- adatom of aluminum on the Al-terminated (111) facet of NiAl in the CsCl structure, most stable bulk-truncated termination: PBEsol + transition-state theory with r2SCAN vibrations (remark: the same calculation in r2SCAN missed its lab check on pure metals' adatoms; this ideal face wouldn't be stable in equilibrium) log10 of the defect's own diffusion coefficient in cm²/s at 300 °C -7.9, log10 of the surface mass-transport diffusivity δD in cm³/s at 100 °C (stoichiometric crystal) -24.9, log10 of the surface mass-transport diffusivity δD in cm³/s at 300 °C (stoichiometric crystal) -19.4, log10 of the surface mass-transport diffusivity δD in cm³/s at 400 °C (stoichiometric crystal) -17.9
- P at the Σ5 [001] symmetric tilt grain boundary with (210) boundary plane in fcc Ir, substitutional at Ir site, 3.03 solute atoms/nm²: DFT-r2SCAN shortest P-Ir distance 2.28 Å, Bader charge of the P solute 0.21 e, expansion normal to the boundary, relative to the clean one -0.16 Å